amorphous In-Ga-O with In:Ga = 2:1, O atom (bonded to 3 In and 1 Ga; 2.48 Å from the defect) at interstitial H (charge -1; as a hydroxyl; nearest metals In at 2.5 Å, Ga at 2.5 Å, In at 2.6 Å, In at 2.6 Å and In at 2.9 Å) by LAK on r2SCAN geometries (remark: such values missed their lab check; a learned potential made the glass; it may ionize in a larger cell; metals trap two of the electrons, and in HSE06 such forms are almost never as stable as charge +1; includes a lasting rearrangement of the glass) -> nuclear quadrupole coupling constant C_Q of ¹⁷O 2.35 MHz
ideal flat Al-terminated Al<sub>8</sub>Mo<sub>3</sub>(001) surface of the C2/m phase, free of adsorbates, cut with its top layer 1.16 Å above the next (Mo) layer, primitive surface cell, cell with β = 101° by r²SCAN (remark: not checked against measurements) -> interband reflection fraction for electrons 0.09
NH<sub>3</sub>-mediated hydrolysis of the Si–Cl bond on halogen-etched silicon in aqueous media (cluster model: Si(SiH<sub>3</sub>)<sub>3</sub>–Cl), extra explicit waters: 3, etchant: 1 M, mechanism: associative by PBE0-D3(BJ)/SMD//B3LYP-D4 (remark: this method missed its lab check; in ωB97M-V/SMD it lies below a neighboring minimum, so is no barrier from that side) -> G<sub>rel</sub> of the second TS (Si–Cl bond rupture with 2 H transfers, 25 °C, isolated reactants = 0) 14.3 kJ mol⁻¹
methyl-terminated OSG (SiCOH) with Me/Si ≈ 0.67 (Si<sub>27</sub>C<sub>18</sub>O<sub>45</sub>H<sub>54</sub> cell), reaction Si-CH3 + HBr → Si-Br + CH4 of one molecule with one Si-CH3 bond, attack at the Si of one SiO3C1 unit, 1.83 Å bond picked for low saddle-point energy, leaving C attached to 3 H and 1 Si at 110°, 110° and 113° to this bond by r2SCAN+rVV10 (remark: this method missed its lab check on reaction energies; the glass is a bond-switching model) -> reaction Gibbs energy including by-product desorption to the gas phase at 25 °C and 1 bar of each gas -0.87 eV, reaction Gibbs energy including by-product desorption to the gas phase at 400 °C and 1 bar of each gas -0.84 eV, reaction Gibbs energy including by-product desorption to the gas phase at 900 °C and 1 bar of each gas -0.77 eV
B2 RuAl (space group Pm-3m), Pt on Al's site by r²SCAN (remark: not checked against measurements) -> relaxation volume ΔV<sub>rel</sub> 3.5 Å3, rate of change of formation energy with (001) in-plane biaxial tensile strain -52 meV/%, formation energy change per unit tensile strain under [100] uniaxial stress -18 meV/%
the gas-phase dissociative ionization e⁻ + AlH3(NCMe) → AlH2(NCMe) + H⁺ + 2 e⁻, NCMe: acetonitrile by PBE0-D3(BJ)//ωB97X-D3(BJ) (remark: not checked against measurements) -> 0 K thermochemical limit for the reaction 16.80 eV
cluster of 3 Co atoms on TiN(111) where the next N layer is replaced in full by O, most stable cluster geometry obtained, surface reaction not included by r2SCAN+rVV10 (remark: this method missed its lab check; rests on an intact structure that is metastable against reacting with the surface; an idealized termination) -> cluster binding energy per atom vs. separated adatoms on the surface (positive = bound) -0.04 eV, E<sub>detach</sub> (one atom to an isolated adatom) 0.23 eV, per-atom atomisation energy of the adsorbed cluster into gas-phase atoms, leaving the clean slab 2.82 eV
H atom transfer from adsorbed CH<sub>3</sub>CHCHC to the Al-terminated θ-CuAl<sub>2</sub>(001) surface, leaving CH<sub>3</sub>CCHC* by harmonic transition-state theory on optB88-vdW//rev-vdW-DF2 (remark: the same calculation in rev-vdW-DF2 missed its lab check on barriers) -> log10 of the forward rate constant in s⁻¹ at 200 °C 0.7, log10 of the forward rate constant in s⁻¹ at 300 °C 2.9, log10 of the forward rate constant in s⁻¹ at 400 °C 4.4
amorphous In-Ga-Zn-O (In:Ga:Zn = 4:2:3), In atom (neighbours O at 2.06, 2.09, 2.25 and 2.49 Å; H at 1.82 Å; nearest metal Zn at 3.28 Å; 1.82 Å from the defect) at interstitial H (charge -1; as H on metal; nearest metals In at 1.8 Å, In at 2.0 Å, Ga at 2.8 Å, Zn at 3.3 Å and Zn at 3.4 Å) by LAK on r2SCAN geometries (remark: such values missed their lab check, which had only other elements; a learned potential made the glass; usually not the lowest form at this charge; includes a lasting rearrangement of the glass) -> ¹¹⁵In nuclear quadrupole coupling constant (C_Q) 326 MHz, EFG asymmetry parameter η 0.65
low-density non-crystalline InGaZnO<sub>4</sub> (mass density 4.75 g/cm³), Zn atom (bonded to 4 O; 3.40 Å from the defect) at an O vacancy holding one H (charge -1; as H on metal; the missing O was bonded to 1 In and 3 Zn; nearest metals Zn at 1.7 Å, In at 2.0 Å, Zn at 2.3 Å, Zn at 3.1 Å and Zn at 3.2 Å) by HSE06 on r2SCAN geometries (remark: such values missed their lab check; a learned potential made the glass; it may ionize in a larger cell; metals trap two of the electrons, and in HSE06 such forms are almost never as stable as charge +1) -> ⁶⁷Zn NQCC (C_Q) -21.3 MHz
single Au adatom on bare α-quartz SiO2(0001), closed by siloxane bridges by GGA-PBEsol (remark: the same calculation in r2SCAN+rVV10 missed its lab check on metal adatoms) -> adatom adsorption energy E<sub>ads</sub> (gas-phase atom as zero, negative if bound) -0.069 eV
wurtzite BeO (space group P63mc), interstitial Ni by DD-RSH-CAM (remark: a lower state may be missing; this method missed its lab check on levels) -> ZPL energy for hole capture by the +1 charge state 6.17 eV, reorganization energy for hole capture by the q = +1 defect 1.54 eV, average phonon energy ⟨ħω⟩ for hole trapping at a defect of charge +1 108 meV, lower bound on the Huang–Rhys factor S for hole capture in charge state +1 14.2, classical hole capture barrier from the configuration coordinate diagram (initial charge +1) 3.49 eV, peak photon energy emitted if hole capture by the +1 charge state is radiative 4.63 eV